Computed values

We ran DFT-HSE06 on Al2C2Ta3Zr (#156) and found that its theoretical E_gap is 0.0 eV.
We ran GFN1-xTB (tight binding) on ordered InP0.2As0.6Sb0.2 (#160) and found that its average volume per atom is 29 Å³/atom.
When Al3Li2Sr (#191) is calculated with PET-MAD-S 1.6 (machine-learned potential), the shear modulus (VRH average) is 33.19 GPa, the VRH-averaged elastic modulus E is 78.11 GPa, the stiffness matrix element C11 is 83.31 GPa, the stiffness matrix element C12 is 23.10 GPa, the stiffness matrix element C13 is 18.43 GPa and the stiffness matrix element C33 is 76.58 GPa.
When Zn5SSe4 (R3m) (-2.4% biaxial strain in the (11-20) plane) is calculated with DFT-r2SCAN, the lowest zone-centre optic mode frequency (negative when imaginary) is 38.24 1/cm.